crystal	space group	system	theory	remark	result	expt.
SrCaLa2Rh	P4/mmm	-	HSE06	-	calculated band gap 0.00 eV	-
GaAlAs2	Pmm2	on the lattice of GaAlP2	r²SCAN	-	mean distance to the nearest neighbour 2.365 Å; mean distance from the As site to its 4 nearest neighbours 2.367 Å	-
Nb2Ta	C2/m	-	HSE06	-	transverse speed of sound in a polycrystal 1.975 km/s; elastic Debye temperature 254.1 K	-
LiAgO	F-43m	-	r²SCAN	-	density 5.696 g/cm³; mean distance to the nearest neighbour 2.314 Å; mean distance from Li to its 4 nearest neighbours 2.314 Å; mean distance from Ag to its 4 nearest neighbours 2.314 Å	-
ScInGa2N4	P3m1	-	PET-OMat-S (machine-learned potential)	-	formation energy -0.61 eV per atom	-
NaRhO2	R3m	-	PBEsol	-	lowest optical phonon at the zone centre (negative if imaginary) 141.2 cm⁻¹; mean lattice thermal conductivity at 300 K 27.86 W/(m K); lattice thermal conductivity across the c axis at 300 K 38.20 W/(m K); lattice thermal conductivity along the c axis at 300 K 7.177 W/(m K); mean lattice thermal conductivity at 300 K with a single isotope of each element 27.89 W/(m K)	-
ZrGe5N8	R-3m	-	AM05	-	mean electron effective mass 0.19 electron masses	-
KMg3ZnPAs2	Pmm2	-	PBEsol	-	formation energy -0.54 eV per atom	-
Ba2Rh4Ge2AsP	Amm2	-	SOGGA	-	formation energy -0.86 eV per atom	-
MoRu2Ag	P4/mmm	-	PBEsol	without LO-TO splitting	highest zone-center phonon frequency 219 cm⁻¹	-
Hf4NiAl	I422	-	PET-OMat-S (machine-learned potential)	-	lowest optical phonon at the zone centre (negative if imaginary) 27.25 cm⁻¹	-
Mg2SiO4	I-42d	at 6 GPa	HSE06+BSE	-	binding energy of the lowest direct exciton 0.803 eV; refractive index at 589 nm with excitons 1.720	Mg2SiO4 (forsterite) at ambient pressure: refractive index 1.67 (at 589 nm, single value for birefringent crystal)
Cs4PdPtH4	Cmmm	-	mBEEF	-	formation energy -0.34 eV per atom	-
ScPd2Mg2	P-3m1	-	SCAN+rVV10	-	formation energy -0.70 eV per atom	-
CdIn2SiAs4	I-42m	-	HISS+SOC	-	calculated band gap 1.28 eV	-
LaMn2Ge2N	Cmmm	-	LDA	-	density of states within about 0.4 eV of the Fermi level 0.826 states/eV per atom; largest spin moment on one atom 1.712 μB	-
Mg2Ga2S5	P-3m1	-	LDA	-	volume 19.4 Å³ per atom	-
Ti2ZrS4Se2	P3m1	-1% biaxial strain in the (0001) plane	r²SCAN+D3(BJ)	without LO-TO splitting	highest zone-center phonon frequency 372 cm⁻¹	-
CdCN2	I-42d	+1.5% biaxial strain in the (100) plane	r²SCAN	-	lowest optical phonon at the zone centre (negative if imaginary) 26.84 cm⁻¹	-
Ta3Ni	Pm-3n	on the lattice of Ta3Pd	LDA	-	net magnetic moment 0.00 μB per atom	-
In2Al5P7	I-4m2	-	r²SCAN	-	formation energy -0.63 eV per atom	-
BaSrPtGe	R3m	-	WC	-	calculated band gap 0.00 eV	-
Cu3Au-type Pt3Cd	-	+1.6% biaxial strain in the (001) plane, other dimensions held	PBEsol	-	density of states within about 0.2 eV of the Fermi level 0.940 states/eV per atom; mean Fermi velocity 4.226 10⁵ m/s; energy relative to the unstrained cell 11.43 meV/atom; mean in-plane stress, positive in tension 6.886 GPa	-
C49 HfSi2	Cmcm	at 16 GPa	r²SCAN	-	longest distance from Hf to its first shell of neighbours 2.838 Å; change in volume -9.516 %	-